1. RuAl (Pm-3m), free-standing 0.78 nm thick (111) film, 9 atomic layers, both faces Al-terminated, with 6.5 F atoms/nm² adsorbed in an ordered layer on the top face: r²SCAN (remark: this method missed its lab check on elements' work functions) WF (avg. of top and bottom faces) 5.07 eV
2. gas-phase reaction CH2CHCCH → CHCHCCH + H: optB88-vdW//PBE0-D3(BJ) (remark: not checked against measurements) Δ_rH(298 K) 464.4 kJ/mol